First-principles data

- V4Ti4N7 (space group I4/mmm): DFT (r2SCAN) volume per atom 9.7 Å³/atom
- NbSc2LaS6 (space group Cmcm): r2SCAN+rVV10 volume per atom 22.7 Å³/atom